Computed values

1. WMoGe$_{2}$Si$_{2}$ [P4/mmm], Si$_\text{Mo}$[0], 24-atom cell: r2SCAN meta-GGA average outward relaxation of the first-neighbor shell around the defect 0.039 Å, maximum change in position of a host atom 0.042 Å
2. Y$_{6}$VO$_{12}$ [R-3], Va$_\text{Y}$[0], 38-atom cell: r2SCAN meta-GGA average outward relaxation of the first-neighbor shell around the defect 0.067 Å, maximum change in position of a host atom 0.391 Å
3. Ag$_{2}$ZnSiTe$_{4}$ [I-42m], Zn$_\text{Si}$[0], 32-atom cell: r2SCAN meta-GGA average outward relaxation of the first-neighbor shell around the defect 0.072 Å, maximum change in position of a host atom 0.157 Å
4. Hf$_{2}$V$_{3}$Rh [R-3m], Hf$_\text{V}$[0], 24-atom cell: r2SCAN meta-GGA average outward relaxation of the first-neighbor shell around the defect 0.081 Å, maximum change in position of a host atom 0.101 Å
5. RuCu$_{3}$Al$_{8}$ [Pm-3m], Al$_\text{Cu}$[0], 24-atom cell: r2SCAN meta-GGA average outward relaxation of the first-neighbor shell around the defect 0.118 Å, maximum change in position of a host atom 0.119 Å
6. La2CuIn7 [P4mm], neutral In vacancy (site 3 of 5), 30-atom cell: r2SCAN meta-GGA average outward relaxation of the first-neighbor shell around the defect -0.367 Å, maximum change in position of a host atom 0.543 Å
7. Fr2LiAlF6 [P-3m1], neutral F vacancy, 30-atom cell: HSE06 hybrid DFT average outward relaxation of the first-neighbor shell around the defect 0.062 Å, maximum change in position of a host atom 0.130 Å
8. Ta3Nb3Pt2 [R32], neutral Nb vacancy, 32-atom cell: r2SCAN meta-GGA average outward relaxation of the first-neighbor shell around the defect -0.033 Å, maximum change in position of a host atom 0.117 Å